Calculated properties

Crystal & Space group & System & Theory & Remark & Result \\
\hline
Nb$_{3}$Al$_{2}$C & No. 213 & O-for-C substitution (OC), 1/4 substitution & MACE-MPA-0 (machine-learned potential) & - & substitutional energy -1.6 eV \\
Mg$_{2}$NiAg & No. 123 & Au-for-Ag substitution (AuAg), 1/8 substitution & DFT (LDA) & - & D(E) averaged from about 0.4 eV below to about 0.4 eV above E$_{F}$ 0.413 states/eV per atom \\
Ga3Al2P2Sb3 & R3m & - & DFT-HSE06 & doubtful: the average over energy may be far from the value at the Fermi level itself, and can even change the other way & D(E) averaged from about 0.4 eV below to about 0.4 eV above E$_{F}$ 0.018 states/eV per atom \\
W$_{2}$TiVO$_{8}$ & No. 44 & - & DFT-PBEsol & without LO-TO splitting & highest Γ-point phonon frequency 772 1/cm \\
TaAu & - & (101) film, film thickness ~12 Å, {111}-oriented with respect to the parent cubic axes, Zr in place of the outermost Ta & DFT-r2SCAN & - & D(E) averaged from about 0.2 eV below to about 0.2 eV above E$_{F}$ 0.703 states/eV per atom \\
TiCrN & No. 129 & neutral missing Cr atom (VCr), supercell size: 24 atoms, reference: pure elements & DFT-PBEsol & - & defect formation enthalpy ΔH$_{f}$ 2.8 eV \\
NbMoSi & Pnma & neutral Nb vacancy, 24-atom cell, from the pure elements & DFT-PBEsol & - & defect formation enthalpy ΔH$_{f}$ 3.0 eV \\
CaZnAsH & R-3m & (11-20) surface, 8.2 Å film & DFT-r2SCAN & - & surface energy σ 0.7 J m⁻² \\
Rb$_{4}$IrO$_{4}$ & No. 87 & neutral missing O atom (VO), supercell size: 36 atoms, reference: pure elements & DFT (LDA) & not the ground state; doubtful: it includes the strain energy of another functional's geometry & defect formation enthalpy ΔH$_{f}$ 4.1 eV \\
Cd2HgTe3 & C2 & neutral Hg-on-Te antisite (3-fold site), 24-atom cell & DFT (LDA) & - & calculated maximum gap around the Fermi energy 0.334 eV; calculated HOMO-LUMO energy gap ΔE$_{HL}$ 0.334 eV \\
CoSn4 & I41/acd & (001) surface, 5.8 Å film & DFT-PBEsol & - & surface energy σ 0.6 J m⁻² \\
ZrAgAl(11$\bar{2}$0) slab & No. 194 & 6.8 Å slab & DFT-HSE06 & doubtful: it includes the strain energy of another functional's geometry & surface energy σ 1.6 J m⁻² \\
Sc$_{2}$CoGa(110) slab & No. 225 & 6.8 Å slab & DFT-PBEsol & not the ground state & mean nearest-neighbor separation 2.680 Å; distance between the top and bottom atomic planes of the slab 4.687 Å; shortest interatomic distance 2.482 Å \\
Ti$_{2}$PSe$_{2}$ & No. 166 & sheet, thickness 1 layer & HISS & - & D(E) averaged from about 0.2 eV below to about 0.2 eV above E$_{F}$ 0.319 states/eV per atom \\
Fe4NiAl5 & P4/mmm & - & EAM (force field) & - & lowest optical phonon frequency at Γ (imaginary shown as negative) 76.17 1/cm \\
YCu$_{2}$Ga$_{2}$(100) slab & No. 129 & 8.1 Å slab & DFT-PBEsol & doubtful & D(E) averaged from about 0.2 eV below to about 0.2 eV above E$_{F}$ 0.491 states/eV per atom \\